Computed values

the gas-phase ligand exchange Nb((CH3)3CN)(N(CH3)2)3 + AlH3 → NbH((CH3)3CN)(N(CH3)2)2 + AlH2(N(CH3)2) by ωB97M-V//ωB97X-D3(BJ) → Eckart tunnelling factor κ at 100 °C for the highest TS 1, Eckart tunnelling factor κ at 200 °C for the highest TS 1, Eckart tunnelling factor κ at 300 °C for the highest TS 1, Eckart tunnelling factor κ at 400 °C for the highest TS 1
gas-phase formation of SiH(CH3)2(OCH3) and CH4 from SiH(CH3)3 and CH3OH by protonolysis by ωB97M-V//ωB97X-D3(BJ) → Eckart tunnelling factor κ at 100 °C for the highest TS 2.2, Eckart tunnelling factor κ at 200 °C for the highest TS 1.6, Eckart tunnelling factor κ at 300 °C for the highest TS 1.4, Eckart tunnelling factor κ at 400 °C for the highest TS 1.2
gas-phase protolysis CoCp(CO)2 + HI → CoI(CO)2 + CpH by ωB97M-V//ωB97X-D3(BJ) → κ(Eckart, 100 °C) at the highest triplet-path TS 1, κ(Eckart, 200 °C) at the highest triplet-path TS 1, κ(Eckart, 300 °C) at the highest triplet-path TS 1, κ(Eckart, 400 °C) at the highest triplet-path TS 1
vapor-phase exchange reaction of TiI4 with SiH3N(CH3)2 yielding Ti(N(CH3)2)I3 and SiH3I by ωB97M-V//ωB97X-D3(BJ) → Eckart tunnelling factor κ at 100 °C for the highest TS 1, Eckart tunnelling factor κ at 200 °C for the highest TS 1, Eckart tunnelling factor κ at 300 °C for the highest TS 1, Eckart tunnelling factor κ at 400 °C for the highest TS 1
MoO2I2 + SiH2Cl2 → MoH(O)2I + SiHCl2I (gas-phase ligand exchange) by ωB97M-V//ωB97X-D3(BJ) → Eckart tunnelling factor κ at 100 °C for the highest TS 1, Eckart tunnelling factor κ at 200 °C for the highest TS 1, Eckart tunnelling factor κ at 300 °C for the highest TS 1, Eckart tunnelling factor κ at 400 °C for the highest TS 1
gas-phase formation of Ga(NH2NH)(C2H5)2 and C2H6 from Ga(C2H5)3 and N2H4 by protonolysis by ωB97M-V//ωB97X-D3(BJ) → Eckart tunnelling factor κ at 100 °C for the highest TS 7, Eckart tunnelling factor κ at 200 °C for the highest TS 3, Eckart tunnelling factor κ at 300 °C for the highest TS 2, Eckart tunnelling factor κ at 400 °C for the highest TS 1.7
formation of RhH2(CH2CHCH2)(CO)2 from Rh(CH2CHCH2)(CO)2 and H2 by gas-phase oxidative addition by ωB97M-V//ωB97X-D3(BJ) → Eckart tunnelling factor κ at 100 °C for the highest TS 1.5, Eckart tunnelling factor κ at 200 °C for the highest TS 1.3, Eckart tunnelling factor κ at 300 °C for the highest TS 1.2, Eckart tunnelling factor κ at 400 °C for the highest TS 1.1
gas-phase formation of In(HCOO)F2 and HF from InF3 and HCOOH by protonolysis by ωB97M-V//ωB97X-D3(BJ) → Eckart tunnelling factor κ at 100 °C for the highest TS 1, Eckart tunnelling factor κ at 200 °C for the highest TS 1, Eckart tunnelling factor κ at 300 °C for the highest TS 1, Eckart tunnelling factor κ at 400 °C for the highest TS 1
gas-phase protolysis MoOCl4 + CH3CH(CH3)OH → MoO(CH3CH(CH3)O)Cl3 + HCl by ωB97M-V//ωB97X-D3(BJ) → Eckart tunnelling factor κ at 100 °C for the highest TS 1, Eckart tunnelling factor κ at 200 °C for the highest TS 1, Eckart tunnelling factor κ at 300 °C for the highest TS 1, Eckart tunnelling factor κ at 400 °C for the highest TS 1
gas-phase reaction WCl5 + SiF(OH)(OSiH3)2 → W(OSiF(OSiH3)2)Cl4 + HCl, second reactant: a molecular model of a silanol beside a fluoride; surface modeled: silica by ωB97M-V//ωB97X-D3(BJ) → Eckart tunnelling factor κ at 100 °C for the highest TS 1, Eckart tunnelling factor κ at 200 °C for the highest TS 1, Eckart tunnelling factor κ at 300 °C for the highest TS 1, Eckart tunnelling factor κ at 400 °C for the highest TS 1
Rh(CH2CHCH2)(CO)2 + AlCl3 → RhCl(CO)2 + Al(CH2CHCH2)Cl2 (gas-phase ligand exchange) by ωB97M-V//ωB97X-D3(BJ) → Eckart tunnelling factor κ at 100 °C for the highest TS 1, Eckart tunnelling factor κ at 200 °C for the highest TS 1, Eckart tunnelling factor κ at 300 °C for the highest TS 1, Eckart tunnelling factor κ at 400 °C for the highest TS 1
Rh(CH2CHCH2)3 + Al(CH3)2Cl → Rh(CH2CHCH2)2Cl + Al(CH2CHCH2)(CH3)2 (gas-phase ligand exchange) by ωB97M-V//ωB97X-D3(BJ) → Eckart tunnelling factor κ at 100 °C for the highest TS 1, Eckart tunnelling factor κ at 200 °C for the highest TS 1, Eckart tunnelling factor κ at 300 °C for the highest TS 1, Eckart tunnelling factor κ at 400 °C for the highest TS 1
SnCl + HCl abstraction channel of the gas-phase H + SnCl2 reaction by ωB97M-V//ωB97X-D3(BJ) → Eckart tunnelling factor κ at 100 °C for the highest TS 1, Eckart tunnelling factor κ at 200 °C for the highest TS 1, Eckart tunnelling factor κ at 300 °C for the highest TS 1, Eckart tunnelling factor κ at 400 °C for the highest TS 1
gas-phase ligand exchange MoHCp(CO)3 + AlH3 → MoH2(CO)3 + AlH2Cp by ωB97M-V//ωB97X-D3(BJ) → Eckart tunnelling factor κ at 100 °C for the highest TS 1, Eckart tunnelling factor κ at 200 °C for the highest TS 1, Eckart tunnelling factor κ at 300 °C for the highest TS 1, Eckart tunnelling factor κ at 400 °C for the highest TS 1
vapor-phase conversion of CoCl2 and CH3 into CoCl and CH3Cl by an abstraction mechanism by ωB97M-V//ωB97X-D3(BJ) → Eckart tunnelling factor κ at 100 °C for the highest TS 1, Eckart tunnelling factor κ at 200 °C for the highest TS 1, Eckart tunnelling factor κ at 300 °C for the highest TS 1, Eckart tunnelling factor κ at 400 °C for the highest TS 1
SiF4 + BH3 → SiHF3 + BH2F (gas-phase ligand exchange) by ωB97M-V//ωB97X-D3(BJ) → Eckart tunnelling factor κ at 100 °C for the highest TS 1, Eckart tunnelling factor κ at 200 °C for the highest TS 1, Eckart tunnelling factor κ at 300 °C for the highest TS 1, Eckart tunnelling factor κ at 400 °C for the highest TS 1
the gas-phase protolysis SiHCl3 + HCOOH → SiHCl2OCHO + HCl by ωB97M-V//ωB97X-D3(BJ) → Eckart tunnelling factor κ at 100 °C for the highest TS 1, Eckart tunnelling factor κ at 200 °C for the highest TS 1, Eckart tunnelling factor κ at 300 °C for the highest TS 1, Eckart tunnelling factor κ at 400 °C for the highest TS 1
gas-phase reaction MoCl5 + Si(OH)(NH2)3 → Mo(OSi(NH2)3)Cl4 + HCl, second reactant: a molecular model of a silanol on nitride; surface modeled: silicon nitride by ωB97M-V//ωB97X-D3(BJ) → Eckart tunnelling factor κ at 100 °C for the highest TS 1, Eckart tunnelling factor κ at 200 °C for the highest TS 1, Eckart tunnelling factor κ at 300 °C for the highest TS 1, Eckart tunnelling factor κ at 400 °C for the highest TS 1
gas-phase protolysis Pt(CH3)3Cp + HCl → Pt(CH3)2CpCl + CH4 by ωB97M-V//ωB97X-D3(BJ) → Eckart tunnelling factor κ at 100 °C for the highest TS 1.1, Eckart tunnelling factor κ at 200 °C for the highest TS 1.1, Eckart tunnelling factor κ at 300 °C for the highest TS 1, Eckart tunnelling factor κ at 400 °C for the highest TS 1
the gas-phase reaction WCl5 + Si(CH3)(OSiH3)3 → W(CH3)Cl4 + SiCl(OSiH3)3, second reactant: a molecular model of a methyl; surface modeled: a low-k organosilicate by ωB97M-V//ωB97X-D3(BJ) → Eckart tunnelling factor κ at 100 °C for the highest TS 1, Eckart tunnelling factor κ at 200 °C for the highest TS 1, Eckart tunnelling factor κ at 300 °C for the highest TS 1, Eckart tunnelling factor κ at 400 °C for the highest TS 1
gas-phase reaction Al(CH3)3 + cyclo[NHSiH2NHSiH2] → Al(cyclo[NSiH2NHSiH2])(CH3)2 + CH4, second reactant: a molecular model of a silazane ring of two Si; surface modeled: silicon nitride by ωB97M-V//ωB97X-D3(BJ) → Eckart tunnelling factor κ at 100 °C for the highest TS 2.5, Eckart tunnelling factor κ at 200 °C for the highest TS 1.8, Eckart tunnelling factor κ at 300 °C for the highest TS 1.5, Eckart tunnelling factor κ at 400 °C for the highest TS 1.4
gas-phase oxidative addition MoCp2 + H2O → MoHCp2(OH) by ωB97M-V//ωB97X-D3(BJ) → Eckart tunneling coefficient of the highest-lying TS along the singlet reaction path at 100 °C 3.8, Eckart tunneling coefficient of the highest-lying TS along the singlet reaction path at 200 °C 2.2, Eckart tunneling coefficient of the highest-lying TS along the singlet reaction path at 300 °C 1.7, Eckart tunneling coefficient of the highest-lying TS along the singlet reaction path at 400 °C 1.4
GeCl4 + SiH(CH3)3 → GeHCl3 + SiCl(CH3)3 (gas-phase ligand exchange) by ωB97M-V//ωB97X-D3(BJ) → Eckart tunnelling factor κ at 100 °C for the highest TS 1, Eckart tunnelling factor κ at 200 °C for the highest TS 1, Eckart tunnelling factor κ at 300 °C for the highest TS 1, Eckart tunnelling factor κ at 400 °C for the highest TS 1
gas-phase ligand exchange Ta((CH3)3CN)(N(CH3)2)3 + Si2H6 → TaH((CH3)3CN)(N(CH3)2)2 + CH3N(CH3)SiH2SiH3 by ωB97M-V//ωB97X-D3(BJ) → Eckart tunnelling factor κ at 100 °C for the highest TS 1, Eckart tunnelling factor κ at 200 °C for the highest TS 1, Eckart tunnelling factor κ at 300 °C for the highest TS 1, Eckart tunnelling factor κ at 400 °C for the highest TS 1
the gas-phase abstraction RhCl(PF3)2 + SiH3 → Rh(PF3)2 + SiH3Cl by ωB97M-V//ωB97X-D3(BJ) → Eckart tunnelling factor κ at 100 °C for the highest TS 1, Eckart tunnelling factor κ at 200 °C for the highest TS 1, Eckart tunnelling factor κ at 300 °C for the highest TS 1, Eckart tunnelling factor κ at 400 °C for the highest TS 1
gas-phase silylation reaction RhCl(CO)2 + Si2H6 → Rh(SiH3)(CO)2 + SiH3Cl by ωB97M-V//ωB97X-D3(BJ) → Eckart tunnelling factor κ at 100 °C for the highest TS 1, Eckart tunnelling factor κ at 200 °C for the highest TS 1, Eckart tunnelling factor κ at 300 °C for the highest TS 1, Eckart tunnelling factor κ at 400 °C for the highest TS 1
gas-phase reaction WCl5 + SiF(OSiH3)3 → WCl4F + SiCl(OSiH3)3, second reactant: a molecular model of a fluoride; surface modeled: silica by ωB97M-V//ωB97X-D3(BJ) → Eckart tunnelling factor κ at 100 °C for the highest TS 1, Eckart tunnelling factor κ at 200 °C for the highest TS 1, Eckart tunnelling factor κ at 300 °C for the highest TS 1, Eckart tunnelling factor κ at 400 °C for the highest TS 1
the gas-phase reaction MoOF4 + Si(OCH3)(OSiH3)3 → MoO(CH3O)F3 + SiF(OSiH3)3, second reactant: a molecular model of a methoxy group; surface modeled: silica by ωB97M-V//ωB97X-D3(BJ) → Eckart tunnelling factor κ at 100 °C for the highest TS 1, Eckart tunnelling factor κ at 200 °C for the highest TS 1, Eckart tunnelling factor κ at 300 °C for the highest TS 1, Eckart tunnelling factor κ at 400 °C for the highest TS 1
gas-phase reaction HF + SiH(OSiH3)3 → H2 + SiF(OSiH3)3, second reactant: a molecular model of a hydride; surface modeled: silica by ωB97M-V//ωB97X-D3(BJ) → Eckart tunnelling factor κ at 100 °C for the highest TS 1.9, Eckart tunnelling factor κ at 200 °C for the highest TS 1.4, Eckart tunnelling factor κ at 300 °C for the highest TS 1.3, Eckart tunnelling factor κ at 400 °C for the highest TS 1.2
gas-phase reaction MoH2Cp2 + Si(OH)(NH2)3 → MoH(OSi(NH2)3)Cp2 + H2, second reactant: a molecular model of a silanol on nitride; surface modeled: silicon nitride by ωB97M-V//ωB97X-D3(BJ) → Eckart tunnelling factor κ at 100 °C for the highest TS 1.3, Eckart tunnelling factor κ at 200 °C for the highest TS 1.2, Eckart tunnelling factor κ at 300 °C for the highest TS 1.1, Eckart tunnelling factor κ at 400 °C for the highest TS 1.1
gas-phase oxidative addition Ru(CH3)Cp(CO) + SiH2Cl2 → Ru(SiH2Cl)(CH3)CpCl(CO) by ωB97M-V//ωB97X-D3(BJ) → Eckart tunnelling factor κ at 100 °C for the highest TS 1, Eckart tunnelling factor κ at 200 °C for the highest TS 1, Eckart tunnelling factor κ at 300 °C for the highest TS 1, Eckart tunnelling factor κ at 400 °C for the highest TS 1
gas-phase reaction Mo(cyclo[CH2CHCHCHCHCHCH])(CO)2 + HOSiH2OSiH2OH → MoH(cyclo[CH2CHCHCHCHCHCH])(OSiH2OSiH2OH)(CO)2, second reactant: a molecular model of a pair of neighbouring silanols; surface modeled: silica by ωB97M-V//ωB97X-D3(BJ) → Eckart tunnelling factor κ at 100 °C for the highest TS 1, Eckart tunnelling factor κ at 200 °C for the highest TS 1, Eckart tunnelling factor κ at 300 °C for the highest TS 1, Eckart tunnelling factor κ at 400 °C for the highest TS 1